Compound & Space group & Case & Theory & Result \\
\hline
K$_2$HgTe$_2$(010) surface & C2/m & t$_{film}$ = 7.0 Å & r2SCAN+D3(BJ)-ATM & electron affinity (EA) 2.7 eV \\
Mg$_2$AgInS$_4$ & I$\bar{4}$2m & - & HISS & computed largest gap near E$_F$ 3.326 eV; computed energy separation between the highest filled and lowest empty states 3.326 eV \\